DFT results

[DFT-LDA] Os2Co3Ge [P-3m1]: near-Fermi-level density of states (DOS, window half-width ≈ 0.2 eV) = 1.301 states/eV per atom, spin polarization near the Fermi level = -7.81 %, largest atomic spin magnetic moment = 0.246 μB